AuSrO2 [No. 12] by r2SCAN+D4 -> total (electronic + ionic) dielectric constant 13.7